Simulation summary

DFT-r2SCAN run on SrAg2ScF8 [#2] finished: mean Ag Bader volume = 16.9 Å^3, mean Sr Bader volume = 16.5 Å^3, mean Sc Bader volume = 8.3 Å^3, mean F Bader volume = 13.8 Å^3
r2SCAN+rVV10 run on EuAtBr [#62] finished: mean Eu Bader volume = 21.7 Å^3, mean At Bader volume = 46.0 Å^3, mean Br Bader volume = 32.5 Å^3
DFT-r2SCAN run on Eu2O2(CO3) [#63] finished: mean Eu Bader volume = 15.1 Å^3, mean C Bader volume = 3.4 Å^3, mean O Bader volume = 13.9 Å^3
r2SCAN+rVV10 run on C14H12Cl2O2 [P-1] finished: mean C Bader volume = 9.3 Å^3, mean H Bader volume = 6.2 Å^3, mean O Bader volume = 16.1 Å^3, mean Cl Bader volume = 28.4 Å^3
r2SCAN+rVV10 run on Pa2Br8Cl [C2/m] finished: mean Pa Bader volume = 19.3 Å^3, mean Br Bader volume = 37.6 Å^3, mean Cl Bader volume = 29.7 Å^3
r2SCAN+U run on BiNiSbO6 [P42nm] finished: mean Bi Bader volume = 12.5 Å^3, mean Ni Bader volume = 8.8 Å^3, mean Sb Bader volume = 9.1 Å^3, mean O Bader volume = 12.8 Å^3
DFT-r2SCAN run on Li4ScNp3S8 [R-3m] finished: mean Li Bader volume = 4.0 Å^3, mean Sc Bader volume = 10.6 Å^3, mean Np Bader volume = 20.3 Å^3, mean S Bader volume = 30.6 Å^3
r2SCAN+U run on CuTcF7 [#15] finished: mean Cu Bader volume = 9.0 Å^3, mean Tc Bader volume = 9.3 Å^3, mean F Bader volume = 15.0 Å^3
DFT-r2SCAN run on SrAu(SeO3)2 [C2/c] finished: mean Sr Bader volume = 17.5 Å^3, mean Au Bader volume = 21.8 Å^3, mean Se Bader volume = 15.3 Å^3, mean O Bader volume = 16.0 Å^3
DFT-r2SCAN run on Pb2InAlS5 [#36] finished: mean Pb Bader volume = 24.3 Å^3, mean In Bader volume = 15.2 Å^3, mean Al Bader volume = 5.2 Å^3, mean S Bader volume = 28.5 Å^3
r2SCAN+rVV10 run on Y4BBr6 [#55] finished: mean Y Bader volume = 15.7 Å^3, mean B Bader volume = 26.2 Å^3, mean Br Bader volume = 36.8 Å^3
DFT-r2SCAN run on Ca3Ga2 [#15] finished: mean Ca Bader volume = 16.9 Å^3, mean Ga Bader volume = 42.5 Å^3
DFT-r2SCAN run on Sr5CaO6 [#12] finished: mean Sr Bader volume = 16.8 Å^3, mean Ca Bader volume = 12.5 Å^3, mean O Bader volume = 17.1 Å^3
r2SCAN+U run on CdNiGe2O6 [#15] finished: mean Cd Bader volume = 14.0 Å^3, mean Ni Bader volume = 8.8 Å^3, mean Ge Bader volume = 7.8 Å^3, mean O Bader volume = 13.1 Å^3
DFT-r2SCAN run on CaLaNi4Ge2 [#187] finished: mean Ca Bader volume = 14.4 Å^3, mean La Bader volume = 22.8 Å^3, mean Ni Bader volume = 16.0 Å^3, mean Ge Bader volume = 20.3 Å^3
DFT-r2SCAN run on LaAg5 [#191] finished: mean La Bader volume = 23.3 Å^3, mean Ag Bader volume = 21.2 Å^3
DFT-r2SCAN run on SnNb(PO4)3 [#161] finished: mean Sn Bader volume = 9.1 Å^3, mean Nb Bader volume = 8.9 Å^3, mean P Bader volume = 2.8 Å^3, mean O Bader volume = 16.5 Å^3
DFT-r2SCAN run on V4Ga3 [#139] finished: mean V Bader volume = 12.8 Å^3, mean Ga Bader volume = 16.7 Å^3
DFT-r2SCAN run on Sc3ZnN [#74] finished: mean Sc Bader volume = 12.0 Å^3, mean Zn Bader volume = 33.3 Å^3, mean N Bader volume = 14.5 Å^3
DFT-r2SCAN run on MgNiIr2 [Cm] finished: mean Mg Bader volume = 4.9 Å^3, mean Ni Bader volume = 12.6 Å^3, mean Ir Bader volume = 18.8 Å^3
DFT-r2SCAN run on Ba3Mg2Ag7 [#166] finished: mean Ba Bader volume = 28.4 Å^3, mean Mg Bader volume = 8.3 Å^3, mean Ag Bader volume = 28.4 Å^3
r2SCAN+U run on Sr2ZnFeO6 [#225] finished: mean Sr Bader volume = 15.3 Å^3, mean Zn Bader volume = 7.7 Å^3, mean Fe Bader volume = 6.1 Å^3, mean O Bader volume = 11.9 Å^3
DFT-r2SCAN run on BaZn6Al2 [#123] finished: mean Ba Bader volume = 26.1 Å^3, mean Zn Bader volume = 18.0 Å^3, mean Al Bader volume = 17.5 Å^3
DFT-r2SCAN run on Fe3CoPt12 [#123] finished: mean Fe Bader volume = 9.5 Å^3, mean Co Bader volume = 9.8 Å^3, mean Pt Bader volume = 16.3 Å^3